Relaxed structures from a DFT study of Si on Al's site near the interface of amorphous Al2O3 on amorphous SiO2

They can include metastable forms and reference structures, such as a clean host or a free molecule. Learned potentials proposed many of the starting structures, and made any amorphous part.

A periodic cell (Al51O148Si36, charge -1), relaxed in r2SCAN:
235
Lattice="11 0 0 0 11 0 0 0 24.3453" pbc="T T T"
Al 5.325 1.077 0.075
Al 2.593 3.026 0.057
O 3.292 6.152 0.055
Si 7.128 7.557 0.141
O 3.839 9.03 0.06
Si 8.986 5.362 0.316
Al 6.104 4.82 0.414
O 1.075 2.258 0.489
O 4.05 2.207 0.594
O 2.4 10.946 0.699
Al 0.696 0.579 1.008
O 6.046 6.56 0.974
Al 10.628 3.083 1.061
O 7.751 4.523 1.116
O 7.938 8.465 1.148
Al 0.283 7.186 1.214
O 1.56 8.518 1.181
O 9.858 1.543 1.446
Si 2.47 5.81 1.441
O 2.699 4.108 1.533
Al 3.767 10.153 1.506
O 5.284 0.053 1.554
O 9.688 6.144 1.573
O 5.484 4.027 1.849
Al 4.082 3.073 2.313
Al 8.585 1.264 2.642
Al 5.379 6.813 2.63
O 10.733 8.18 2.616
O 10.88 3.878 2.665
O 3.616 6.315 2.689
Al 7.467 9.047 2.726
O 0.597 10.87 2.682
O 7.599 10.824 2.789
Al 6.966 4.098 2.901
Al 1.272 9.156 2.854
O 7.09 2.24 2.985
Al 9.791 5.229 3.022
O 5.829 8.429 2.963
Al 5.955 0.735 3.114
O 3.092 9.737 3.092
O 4.332 1.576 3.381
O 8.468 4.414 3.801
O 6.117 5.627 3.766
O 3.766 3.754 3.967
Al 0.308 0.854 4.088
O 9.61 1.458 4.102
O 8.475 8.447 4.053
O 1.551 2.145 4.194
Al 0.829 3.762 4.196
Al 3.282 5.401 4.241
Al 10.251 7.945 4.312
O 10.112 6.185 4.402
O 1.617 5.226 4.465
O 1.02 8.587 4.574
Al 3.883 10.204 4.602
O 5.586 10.714 4.603
Al 3.35 2.234 4.865
O 3.054 0.511 5.545
Al 8.982 5.243 5.508
Al 9.256 2.371 5.582
O 10.706 3.462 5.569
O 4.155 5.915 5.643
Al 6.032 6.057 5.575
O 0.266 10.921 5.586
Al 7.835 8.232 5.721
O 3.497 8.824 5.688
O 7.788 6.434 5.787
Al 6.49 0.015 6.135
O 6.013 7.817 6.148
Al 1.809 8.47 6.108
O 7.972 10.032 6.14
O 8.323 3.692 6.232
O 9.875 8.413 6.184
O 6.575 1.704 6.312
Al 9.698 10.386 6.518
Al 1.673 0.276 6.624
O 3.388 3.065 6.568
O 5.883 4.609 6.75
O 9.473 1.211 6.835
O 10.046 5.624 6.912
Al 4.685 8.598 6.954
Al 6.882 3.205 7.084
Al 4.146 4.709 7.051
O 1.233 7.194 7.083
Al 10.831 4.128 7.237
O 5.576 10.092 7.278
O 1.747 9.732 7.462
Al 10.365 7.222 7.595
O 1.247 1.568 7.715
O 1.478 4.354 7.731
Al 2.465 2.916 8.215
O 3.568 6.05 8.182
Al 1.744 6.009 8.321
O 10.13 10.474 8.269
Al 10.498 1.335 8.377
O 10.03 3.128 8.471
O 8.978 8.057 8.59
O 4.018 8.849 8.624
O 8.083 5.412 8.747
O 7.091 3.033 8.891
O 4.169 3.751 8.922
Al 5.729 9.682 9.014
O 0.135 6.499 9.083
Al 2.421 9.429 9.095
Al 7.803 6.968 9.311
Al 8.957 9.675 9.318
Al 8.699 3.944 9.362
O 7.347 10.411 9.38
O 6.284 7.947 9.54
O 5.081 0.244 9.721
O 1.958 2.753 9.938
Al 5.71 3.62 9.856
Al 3.903 5.527 9.905
O 2.421 10.917 10.029
O 2.082 5.455 10.108
O 10.839 1.099 10.219
O 5.651 5.293 10.393
O 1.911 8.154 10.356
Al 6.684 0.73 10.522
Al 0.689 6.702 10.726
Al 1.566 1.299 10.849
O 8.284 1.365 10.929
O 9.433 4.18 10.928
O 9.478 9.982 10.932
O 4.113 6.951 11.044
O 7.885 6.91 11.097
Al 4.027 10.935 11.105
Si 9.627 0.532 11.238
O 5.854 2.513 11.247
Al 1.705 3.998 11.234
Al 5.967 7.026 11.161
O 10.451 7.561 11.53
Si 3.044 8.035 11.596
O 3.759 9.399 11.83
O 3.329 4.035 11.892
O 5.816 10.991 11.956
O 3.02 1.009 12.128
O 0.936 2.556 12.207
O 0.906 5.379 12.203
Si 9.069 7.234 12.214
Si 8.998 4.396 12.457
O 7.425 4.102 12.588
O 10.167 0.798 12.741
O 6.014 7.795 12.742
Si 6.302 3.011 12.783
O 2.24 7.462 12.873
O 9.194 5.865 13.068
O 8.545 8.389 13.205
Si 10.779 2.18 13.327
Si 6.027 0.25 13.539
O 9.764 3.394 13.454
Si 3.575 3.924 13.476
Si 1.601 6.107 13.511
O 6.773 1.698 13.623
O 5.174 3.809 13.633
Si 3.146 1.034 13.769
Si 7.036 8.438 13.796
O 4.565 0.426 14.209
O 2.99 2.584 14.201
O 2.779 5.177 14.153
O 6.785 10.011 14.192
O 2.007 0.125 14.459
O 0.524 6.499 14.624
O 0.182 1.875 14.858
O 7.02 7.625 15.189
Si 0.966 0.666 15.585
Si 10.923 6.538 16.119
O 0.005 10.498 16.113
O 9.708 5.482 16.33
O 10.382 8.022 16.478
O 1.806 1.245 16.822
Si 6.816 7.782 16.768
O 1.112 6.161 17.129
O 5.329 7.234 17.085
O 7.062 9.369 17.147
Si 10.635 9.413 17.259
O 7.73 6.698 17.55
O 8.134 1.15 17.602
Si 8.774 5.476 17.665
O 3.097 8.22 17.737
O 1.58 3.658 17.763
O 8.119 3.969 17.815
Si 7.869 10.531 17.991
O 9.351 9.908 18.093
Si 1.798 2.12 18.163
Si 1.823 5.197 18.196
O 3.392 5.614 18.161
Si 4.16 7.058 18.151
O 0.774 9.248 18.379
Si 8.034 2.513 18.56
O 3.215 1.976 18.929
O 9.697 5.917 18.919
Si 2.269 8.999 18.882
O 0.686 1.476 19.183
O 2.994 10.399 19.175
O 6.622 2.276 19.344
O 7.009 10.645 19.355
O 9.171 2.569 19.734
O 1.131 5.363 19.656
O 4.721 7.301 19.662
Si 3.352 0.742 19.977
Si 6.386 0.894 20.184
Si 10.665 5.804 20.21
O 2.339 8.063 20.2
O 4.838 0.7 20.506
Si 0.703 1.204 20.798
Si 3.717 7.577 20.926
O 10.818 7.108 21.115
O 2.27 0.956 21.186
Si 9.65 3.166 21.183
O 9.924 4.733 21.155
O 10.803 10.968 21.313
O 0.081 2.489 21.545
O 7.122 0.895 21.582
O 3.542 6.229 21.777
O 4.302 8.798 21.798
O 8.546 2.885 22.322
Si 0.004 7.84 22.547
O 9.783 8.952 22.57
O 1.435 8.59 22.671
Si 10.171 10.495 22.751
Si 7.842 1.527 22.86
O 2.743 3.991 22.998
Si 3.716 5.278 23.073
O 8.966 0.432 23.249
Si 4.932 9.296 23.195
O 5.113 10.879 23.195
O 5.254 4.793 23.283
O 6.276 8.406 23.42
O 8.061 6.381 23.769
O 10.823 6.92 23.858
O 0.27 10.575 23.962
O 6.847 1.857 24.076
Al 1.94 9.444 24.088
O 10.002 4.201 24.248

A periodic cell (Al51O148Si36, net moment 1 μB), relaxed in r2SCAN:
235
Lattice="11 0 0 0 11 0 0 0 24.3453" pbc="T T T"
Al 2.628 2.963 0.022
Al 5.346 1.032 0.081
O 3.81 8.937 0.127
Si 7.142 7.504 0.155
Si 9.022 5.35 0.294
Al 6.181 4.75 0.402
O 1.109 2.219 0.476
O 4.057 2.141 0.608
O 2.367 10.826 0.716
Al 0.694 0.553 1.02
Al 10.666 3.073 1.044
O 6.092 6.492 0.993
O 7.829 4.472 1.113
Al 10.679 7.665 1.149
O 8.052 8.371 1.143
O 1.389 8.342 1.237
O 9.889 1.544 1.444
Si 2.696 5.741 1.423
O 2.768 4.077 1.492
Al 3.791 10.126 1.528
O 5.306 0.023 1.568
O 9.68 6.188 1.579
O 5.535 3.976 1.841
Al 4.135 3.012 2.316
Al 8.621 1.252 2.643
O 10.92 3.902 2.627
Al 5.464 6.79 2.646
O 3.701 6.284 2.671
O 10.486 8.512 2.662
Al 7.506 9.031 2.713
O 0.659 10.902 2.703
O 7.64 10.802 2.757
Al 7.001 4.062 2.923
O 5.854 8.433 2.86
Al 1.244 9.166 2.882
O 7.121 2.21 3.008
Al 9.825 5.235 3.015
Al 5.988 0.697 3.131
O 3.089 9.685 3.092
O 4.363 1.54 3.393
O 8.509 4.412 3.788
O 6.147 5.597 3.785
O 3.784 3.727 3.943
Al 0.339 0.86 4.112
O 9.645 1.462 4.095
O 8.379 8.41 4.105
O 1.575 2.154 4.198
Al 0.851 3.764 4.179
Al 3.312 5.369 4.248
O 1.63 5.254 4.329
O 10.104 6.236 4.366
Al 10.181 8 4.358
O 1.01 8.493 4.53
Al 3.887 10.175 4.609
O 5.603 10.666 4.599
Al 3.368 2.215 4.878
O 3.057 0.488 5.538
O 10.722 3.487 5.548
Al 8.99 5.251 5.5
Al 9.281 2.378 5.573
Al 6.035 6.024 5.611
O 0.289 10.884 5.578
O 4.159 5.879 5.652
O 3.479 8.797 5.683
O 7.785 6.424 5.823
Al 7.772 8.224 5.77
Al 1.785 8.447 6.091
Al 6.48 0 6.155
O 8.322 3.686 6.202
O 5.978 7.788 6.154
O 9.893 8.434 6.186
O 7.963 10.02 6.174
O 6.561 1.691 6.306
Al 9.697 10.381 6.531
Al 1.685 0.251 6.637
O 3.39 3.051 6.554
O 9.498 1.208 6.813
O 5.887 4.585 6.762
O 10.058 5.628 6.886
Al 4.651 8.569 6.975
Al 6.897 3.186 7.084
Al 4.152 4.681 7.087
O 1.234 7.168 7.067
Al 10.838 4.135 7.236
O 5.551 10.066 7.271
O 1.739 9.703 7.46
Al 10.366 7.216 7.601
O 1.252 1.557 7.706
O 1.492 4.348 7.712
Al 2.463 2.902 8.219
O 3.578 6.046 8.188
Al 1.751 6.002 8.322
O 10.124 10.476 8.273
Al 10.505 1.331 8.382
O 10.032 3.124 8.452
O 8.969 8.054 8.573
O 4.003 8.838 8.637
O 8.106 5.404 8.74
O 7.102 3.028 8.885
O 4.168 3.733 8.898
Al 5.719 9.674 9.017
O 0.136 6.491 9.073
Al 2.408 9.42 9.108
Al 7.802 6.957 9.309
Al 8.948 9.671 9.319
Al 8.71 3.937 9.37
O 7.338 10.407 9.365
O 6.28 7.937 9.525
O 5.075 0.243 9.709
Al 5.712 3.616 9.842
O 1.95 2.749 9.936
Al 3.893 5.521 9.926
O 2.412 10.918 10.022
O 2.074 5.445 10.097
O 10.837 1.101 10.217
O 5.647 5.289 10.374
O 1.904 8.142 10.359
Al 6.679 0.732 10.512
Al 0.682 6.694 10.724
Al 1.563 1.297 10.857
O 8.282 1.369 10.907
O 9.472 4.18 10.922
O 9.468 9.985 10.929
O 4.108 6.941 11.056
O 7.876 6.902 11.091
Al 4.027 10.939 11.1
Si 9.621 0.535 11.234
O 5.847 2.509 11.229
Al 1.695 3.996 11.235
Al 5.964 7.026 11.157
O 10.437 7.559 11.505
Si 3.041 8.034 11.601
O 3.76 9.397 11.809
O 3.331 4.048 11.872
O 5.813 10.996 11.946
O 3.014 1.005 12.126
O 0.934 2.556 12.211
O 0.91 5.389 12.198
Si 9.063 7.232 12.207
Si 9.011 4.395 12.448
O 7.435 4.1 12.536
O 10.16 0.801 12.736
O 6.013 7.811 12.727
Si 6.308 3.018 12.76
O 2.235 7.477 12.882
O 9.195 5.865 13.06
O 8.546 8.391 13.192
Si 10.776 2.178 13.332
Si 6.033 0.261 13.528
O 9.761 3.394 13.456
Si 3.585 3.937 13.459
Si 1.603 6.115 13.511
O 6.78 1.709 13.604
O 5.185 3.828 13.605
Si 3.152 1.044 13.769
Si 7.037 8.452 13.78
O 2.787 5.187 14.14
O 4.574 0.438 14.201
O 3.002 2.598 14.186
O 6.796 10.025 14.177
O 2.022 0.14 14.476
O 0.521 6.498 14.622
O 0.178 1.867 14.862
O 7.018 7.641 15.173
Si 0.972 0.67 15.598
Si 10.906 6.545 16.11
O 0.032 10.488 16.131
O 9.693 5.485 16.314
O 10.357 8.026 16.472
Si 6.805 7.805 16.748
O 1.792 1.259 16.845
O 1.095 6.186 17.129
O 5.307 7.286 17.059
O 7.061 9.387 17.14
Si 10.63 9.406 17.265
O 7.696 6.698 17.529
O 8.125 1.163 17.607
Si 8.747 5.485 17.64
O 1.649 3.692 17.752
O 8.103 3.977 17.817
O 3.116 8.321 17.782
Si 7.87 10.541 17.987
Si 4.161 7.128 18.148
O 9.351 9.922 18.092
Si 1.838 2.156 18.166
Si 1.822 5.234 18.192
O 3.377 5.694 18.181
O 0.741 9.206 18.413
Si 8.02 2.523 18.561
O 3.269 1.97 18.903
O 9.671 5.943 18.889
Si 2.234 9.014 18.941
O 0.729 1.582 19.234
O 2.869 10.429 19.338
O 6.617 2.276 19.363
O 7.026 10.645 19.366
O 1.099 5.365 19.648
O 9.155 2.584 19.746
O 4.752 7.344 19.657
Si 3.358 0.795 20.019
Si 6.393 0.887 20.19
Si 10.631 5.823 20.174
O 2.337 8.018 20.221
O 4.849 0.67 20.522
Si 0.76 1.338 20.849
Si 3.732 7.541 20.913
O 9.864 4.789 21.142
O 10.784 7.131 21.083
O 2.334 1.162 21.246
Si 9.61 3.219 21.181
O 10.947 0.054 21.395
O 7.119 0.892 21.602
O 0.046 2.579 21.587
O 3.59 6.157 21.724
O 4.278 8.72 21.863
O 8.495 2.958 22.324
O 9.745 9.057 22.435
Si 10.92 7.904 22.48
O 1.391 8.541 22.707
Si 7.838 1.571 22.849
Si 10.194 10.562 22.753
O 2.78 3.949 22.984
Si 3.762 5.223 23.02
O 9.018 0.536 23.24
Si 4.897 9.234 23.246
O 5.066 10.816 23.241
O 5.286 4.75 23.296
O 6.269 8.393 23.498
O 8.033 6.315 23.754
O 10.582 7.082 23.845
O 6.838 1.858 24.078
O 0.179 10.466 24.068
O 10.097 4.243 24.245
Al 1.923 9.299 24.163
O 3.312 6.148 24.337

A periodic cell (Al51O148Si36, charge +1), relaxed in r2SCAN:
235
Lattice="11 0 0 0 11 0 0 0 24.3453" pbc="T T T"
Al 5.422 1.022 0.103
Al 2.496 2.813 0.087
Si 7.05 7.462 0.234
O 0.961 1.976 0.262
O 3.946 8.878 0.273
O 4.136 2.177 0.421
Si 8.816 5.206 0.366
O 3.019 6.079 0.47
Al 5.942 4.836 0.573
O 2.211 10.567 0.734
Al 10.526 2.887 0.811
Al 0.499 0.37 0.937
O 7.593 4.372 1.099
O 5.999 6.568 1.159
Al 9.824 7.79 1.17
O 8.062 8.347 1.202
O 9.72 1.397 1.27
O 9.441 6.085 1.614
O 1.875 8.046 1.598
Al 3.749 10.169 1.597
O 5.134 0.242 1.73
O 2.588 3.48 1.757
Si 2.384 6.487 1.891
Al 4.175 2.891 2.128
O 5.385 4.114 2.059
O 10.888 3.603 2.391
Al 8.552 1.245 2.574
O 1.22 5.641 2.614
O 10.554 8.469 2.564
O 0.518 10.854 2.654
Al 7.415 9.09 2.823
O 7.514 10.835 2.76
Al 10.23 5.181 2.912
Al 5.391 6.806 2.888
O 5.8 8.475 2.946
Al 1.241 9.22 2.908
O 7.109 2.277 3.015
Al 7.088 4.128 2.97
Al 1.509 3.672 3.133
O 3.565 6.54 3.118
O 3.049 9.874 3.176
Al 5.943 0.877 3.259
O 4.418 2.015 3.635
O 8.709 4.446 3.643
O 1.627 2.018 3.915
O 6.295 5.625 3.881
Al 0.291 0.906 4.04
O 9.564 1.369 4.019
O 8.415 8.355 4.049
O 10.287 6.206 4.307
Al 10.215 7.95 4.321
O 2.656 4.156 4.397
O 0.994 8.518 4.515
Al 3.864 10.278 4.691
O 5.552 10.825 4.657
Al 2.985 5.799 4.835
Al 3.133 2.362 4.973
Al 9.16 5.157 5.329
O 10.836 3.27 5.446
Al 9.367 2.334 5.492
O 0.243 10.883 5.516
O 2.984 0.535 5.588
O 3.56 8.789 5.616
Al 6.224 5.94 5.724
O 4.404 5.727 5.782
Al 7.901 8.193 5.775
O 8.006 6.366 5.915
O 8.346 3.647 6.032
Al 1.866 8.331 6.005
O 7.986 10.017 6.077
Al 6.517 0.016 6.208
O 1.98 6.594 6.173
O 6.117 7.722 6.153
O 9.845 8.309 6.168
O 6.578 1.669 6.536
Al 9.696 10.392 6.481
Al 1.613 0.149 6.62
O 3.521 2.989 6.637
O 10.29 5.465 6.727
O 9.464 1.195 6.801
Al 4.738 8.511 6.899
Al 10.996 3.92 7.04
O 6.093 4.603 6.983
Al 7.09 3.17 7.139
O 5.605 9.994 7.247
Al 4.34 4.559 7.251
O 1.699 9.513 7.369
Al 9.825 6.896 7.633
O 1.278 1.463 7.71
O 1.568 4.233 7.677
Al 1.85 5.935 7.941
Al 2.539 2.807 8.248
O 10.151 10.444 8.213
O 3.585 5.88 8.326
Al 10.517 1.298 8.364
O 10.132 3.101 8.377
O 0.451 6.975 8.475
O 8.759 8.112 8.511
O 4.002 8.753 8.525
O 8.7 5.687 8.737
O 7.35 3.289 8.935
O 4.263 3.588 8.935
Al 2.442 9.393 9.033
Al 5.719 9.617 8.998
Al 8.975 4.038 9.341
Al 8.945 9.695 9.253
O 7.336 10.394 9.312
Al 7.737 6.993 9.408
O 6.22 7.923 9.616
O 5.069 0.131 9.705
Al 5.826 3.64 9.826
O 1.93 2.732 9.93
O 2.442 10.877 9.962
Al 3.737 5.352 10.131
O 1.77 5.473 10.095
O 10.848 1.027 10.19
Al 0.675 6.897 10.26
O 1.899 8.219 10.313
O 5.619 5.288 10.378
Al 6.684 0.654 10.509
Al 1.595 1.247 10.826
O 8.308 1.245 10.908
O 9.794 4.165 10.878
O 9.512 9.873 10.866
O 5.918 2.406 11.1
O 7.775 6.747 11.141
O 4.006 6.875 11.123
Al 4.046 10.849 11.107
Si 9.656 0.423 11.22
Al 1.515 3.966 11.243
Al 5.863 6.977 11.225
O 10.306 7.275 11.182
Si 2.945 8 11.626
O 3.323 4.166 11.654
O 3.709 9.338 11.861
O 5.829 10.923 11.937
O 3.093 0.993 12.063
O 0.951 2.388 12.193
O 7.606 3.981 12.21
Si 9.047 7.084 12.156
Si 9.185 4.298 12.379
O 0.909 5.013 12.527
Si 6.447 2.968 12.592
O 10.192 0.639 12.728
O 2.006 7.41 12.779
O 6.006 7.776 12.784
O 9.264 5.757 13.045
O 8.572 8.25 13.162
Si 10.799 2.026 13.322
O 5.318 3.883 13.306
Si 3.712 4.037 13.255
O 9.748 3.218 13.409
Si 6.107 0.252 13.501
O 6.873 1.699 13.504
Si 1.647 6 13.54
Si 3.25 1.119 13.7
Si 7.071 8.412 13.807
O 3.12 2.707 13.991
O 3.073 5.32 14.01
O 6.893 10.017 14.134
O 4.665 0.517 14.179
O 2.144 0.219 14.442
O 0.681 6.385 14.749
O 0.182 1.763 14.861
O 6.996 7.699 15.258
Si 1.054 0.61 15.578
O 0.212 10.334 16.049
Si 10.996 6.473 16.189
O 9.819 5.378 16.415
O 10.357 7.942 16.432
O 1.796 1.214 16.858
Si 6.871 7.796 16.858
Si 10.702 9.318 17.199
O 1.158 6.214 17.273
O 5.43 7.229 17.324
O 7.098 9.374 17.298
O 7.834 6.688 17.537
O 8.146 1.15 17.589
O 1.704 3.659 17.701
Si 8.861 5.469 17.728
O 8.209 3.969 17.952
O 3.237 8.272 17.963
O 9.468 9.953 18.005
Si 7.981 10.544 18.048
Si 1.88 2.134 18.159
Si 1.881 5.168 18.245
O 3.438 5.612 18.259
Si 4.224 7.038 18.343
O 0.758 9.019 18.37
Si 8.041 2.474 18.585
O 3.334 1.925 18.848
O 9.781 6.005 18.962
Si 2.214 8.955 19
O 0.797 1.616 19.282
O 6.586 2.244 19.299
O 2.669 10.44 19.364
O 7.337 10.702 19.541
O 1.155 5.186 19.708
O 9.123 2.367 19.82
O 4.657 7.15 19.924
Si 3.39 0.741 19.954
Si 6.404 0.876 20.169
Si 10.701 5.678 20.246
O 4.893 0.366 20.254
O 2.264 8.033 20.339
Si 0.886 1.336 20.892
O 9.776 4.643 21.06
Si 3.593 7.507 21.101
O 2.484 1.232 21.241
Si 9.62 3.075 21.2
O 10.984 6.793 21.352
O 0.173 0.013 21.485
O 0.089 2.53 21.626
O 6.742 1.157 21.699
O 4.232 8.717 21.973
O 3.292 6.286 22.111
O 9.886 8.926 22.152
O 8.57 2.822 22.404
Si 10.982 7.799 22.58
Si 10.199 10.419 22.641
Si 7.805 1.472 22.839
O 8.862 0.265 22.867
O 1.478 8.36 22.889
O 2.469 4.042 23.257
Si 4.923 9.219 23.305
O 5.059 10.787 23.339
Si 3.433 5.308 23.375
O 4.982 4.865 23.537
O 6.314 8.415 23.554
O 7.922 6.286 23.84
O 10.492 7.267 24.03
O 10.861 10.243 24.128
O 7.004 1.664 24.23
O 9.919 4.199 24.208
Al 2.108 8.94 24.339

A periodic cell (Al51O148Si36, charge +1), relaxed in r2SCAN:
235
Lattice="11 0 0 0 11 0 0 0 24.3453" pbc="T T T"
O 2.509 6.316 0.002
Al 5.341 1.151 0.077
Al 2.458 2.962 0.058
O 3.78 9.135 0.142
O 0.873 2.207 0.24
Si 6.942 7.637 0.246
O 4.126 2.382 0.413
Si 8.586 5.309 0.355
Al 5.693 5.044 0.648
O 2.305 0.025 0.761
Al 10.441 3.056 0.83
Si 1.347 6.867 0.927
Al 0.526 0.622 1.012
O 7.359 4.483 1.014
O 5.917 6.75 1.183
Al 9.681 7.858 1.218
O 8.006 8.528 1.169
O 9.707 1.53 1.31
O 1.668 8.448 1.303
O 9.178 6.209 1.599
Al 3.719 10.281 1.59
O 5.102 0.366 1.697
O 2.505 3.637 1.729
Al 4.088 3.034 2.143
O 5.253 4.289 2.143
O 0.784 6.024 2.124
O 10.849 3.736 2.423
Al 8.5 1.376 2.599
O 10.465 8.549 2.558
O 0.452 10.922 2.649
Al 10.167 5.345 2.823
Al 7.365 9.226 2.843
O 7.472 10.966 2.77
O 5.748 8.655 2.915
Al 1.194 9.282 2.877
O 7.041 2.41 2.984
Al 6.985 4.274 2.98
Al 5.249 6.989 2.995
Al 1.45 3.63 3.135
O 2.986 9.943 3.141
Al 5.886 0.997 3.244
O 3.588 6.755 3.381
O 4.348 2.12 3.624
O 8.651 4.551 3.577
O 1.61 2.01 3.838
O 6.288 5.771 3.899
O 9.505 1.421 4.04
O 8.356 8.418 4.037
Al 0.233 0.954 4.079
O 10.251 6.277 4.279
Al 10.17 8.026 4.325
O 2.495 4.253 4.384
O 0.934 8.606 4.492
O 5.494 10.936 4.642
Al 3.813 10.354 4.653
Al 3.034 5.889 4.772
Al 3.068 2.42 4.975
Al 9.098 5.225 5.277
O 10.891 3.099 5.52
O 0.182 10.931 5.543
O 2.914 0.595 5.564
Al 9.339 2.32 5.555
O 3.531 8.897 5.608
Al 6.17 5.981 5.742
O 4.377 5.663 5.829
Al 7.847 8.239 5.764
O 7.977 6.421 5.948
O 8.35 3.69 5.998
Al 1.852 8.387 5.953
O 1.988 6.664 6.148
O 6.061 7.769 6.135
O 7.937 10.055 6.067
Al 6.481 0.08 6.191
O 9.799 8.356 6.157
O 6.573 1.736 6.502
Al 9.649 10.396 6.512
Al 1.573 0.18 6.629
O 3.47 3.019 6.63
O 10.276 5.46 6.656
O 9.377 1.189 6.867
Al 4.702 8.594 6.875
Al 10.975 3.92 7.037
O 6.103 4.649 7.031
Al 7.098 3.22 7.14
O 5.587 10.057 7.247
Al 4.331 4.559 7.272
O 1.671 9.538 7.356
Al 9.792 6.88 7.601
O 1.25 1.473 7.745
O 1.531 4.264 7.694
Al 1.841 5.975 7.837
O 10.141 10.441 8.233
Al 2.504 2.834 8.258
Al 10.486 1.306 8.388
O 10.107 3.116 8.383
O 3.538 5.87 8.353
O 0.429 6.952 8.443
O 8.752 8.114 8.509
O 3.984 8.782 8.51
O 8.693 5.686 8.712
O 7.337 3.297 8.946
O 4.247 3.565 8.924
Al 2.415 9.409 9.018
Al 5.707 9.626 8.992
Al 8.957 4.047 9.35
Al 8.938 9.688 9.275
O 7.326 10.386 9.333
Al 7.718 6.992 9.382
O 6.2 7.918 9.594
O 5.054 0.13 9.715
Al 5.798 3.639 9.827
O 1.908 2.756 9.945
O 2.421 10.886 9.965
Al 3.683 5.367 10.15
O 10.821 1.041 10.21
O 1.739 5.478 10.181
Al 0.657 6.894 10.223
O 1.873 8.227 10.295
O 5.576 5.285 10.382
Al 6.664 0.649 10.522
Al 1.577 1.264 10.823
O 8.284 1.241 10.934
O 9.765 4.179 10.889
O 9.508 9.878 10.886
O 5.898 2.407 11.108
O 7.757 6.736 11.115
O 3.982 6.896 11.12
Al 4.018 10.847 11.107
Si 9.638 0.428 11.243
Al 5.837 6.974 11.201
O 10.29 7.267 11.153
Al 1.492 3.98 11.277
Si 2.905 8.005 11.622
O 3.306 4.172 11.68
O 3.655 9.349 11.88
O 5.802 10.914 11.946
O 3.083 1.012 12.06
Si 9.031 7.089 12.124
O 0.929 2.394 12.196
O 7.572 3.992 12.223
Si 9.15 4.313 12.385
Si 6.423 2.966 12.601
O 0.883 4.972 12.612
O 10.171 0.655 12.754
O 1.971 7.396 12.772
O 5.992 7.778 12.759
O 9.237 5.777 13.041
O 8.56 8.274 13.11
Si 10.776 2.055 13.322
O 5.299 3.876 13.331
Si 3.695 4.045 13.277
O 9.706 3.228 13.412
Si 6.08 0.244 13.507
O 6.847 1.691 13.512
Si 1.631 6 13.567
Si 3.231 1.128 13.695
Si 7.066 8.407 13.772
O 3.099 2.711 14.008
O 3.066 5.333 14.039
O 6.861 10.002 14.14
O 4.638 0.513 14.188
O 2.109 0.231 14.424
O 0.684 6.415 14.792
O 0.187 1.841 14.863
O 7.047 7.645 15.205
Si 1.043 0.672 15.559
O 0.133 10.444 16.036
Si 10.989 6.515 16.221
O 9.789 5.447 16.466
O 10.393 8.001 16.478
O 1.842 1.272 16.817
Si 6.853 7.785 16.792
O 5.394 7.197 17.19
O 7.059 9.38 17.172
Si 10.671 9.418 17.192
O 1.116 6.212 17.328
O 8.088 1.182 17.574
O 7.81 6.74 17.587
O 1.535 3.65 17.842
Si 8.824 5.504 17.77
O 3.111 8.143 17.757
O 8.151 4.005 17.946
O 9.394 9.977 17.994
Si 7.895 10.553 17.962
Si 1.799 2.103 18.178
O 3.425 5.553 18.235
Si 4.183 7.006 18.205
Si 1.847 5.17 18.293
O 0.781 9.261 18.346
Si 8.027 2.504 18.578
Si 2.276 9.01 18.82
O 3.209 1.993 18.971
O 3.044 10.403 19.03
O 9.716 5.965 19.068
O 0.703 1.378 19.179
O 6.626 2.269 19.39
O 7.135 10.651 19.395
O 9.173 2.431 19.755
O 1.179 5.314 19.779
O 4.641 7.278 19.757
Si 3.381 0.691 19.92
Si 6.409 0.863 20.185
O 2.268 8.198 20.229
Si 10.703 5.695 20.314
O 4.861 0.596 20.453
Si 0.741 1.071 20.778
Si 3.599 7.619 20.958
O 2.303 0.801 21.161
Si 9.681 3.017 21.181
O 9.938 4.583 21.181
O 10.859 10.817 21.347
O 10.902 6.854 21.436
O 7.031 0.876 21.647
O 0.107 2.333 21.552
O 3.232 6.307 21.814
O 4.254 8.774 21.887
O 8.634 2.742 22.381
Si 0.075 7.828 22.662
O 9.79 8.833 22.668
O 1.486 8.564 22.795
Si 10.172 10.407 22.755
Si 7.85 1.427 22.887
O 2.438 4.054 23.087
O 8.924 0.262 23.225
Si 3.251 5.431 23.158
Si 4.831 9.394 23.237
O 4.976 10.971 23.236
O 4.779 5.145 23.587
O 6.22 8.616 23.584
O 7.884 6.511 23.816
O 0.199 10.442 24.054
O 6.938 1.744 24.165
O 9.75 4.342 24.246
Al 1.932 9.537 24.165
O 10.911 7.218 24.278
